1. Ge(TeO$_3$)$_2$ (P2$_1$/c): HSE06 calculated direct gap E$_g$^dir 5.45 eV
2. Ga$_2$GeO$_5$ (P2$_1$/c): HSE06 calculated direct gap E$_g$^dir 4.52 eV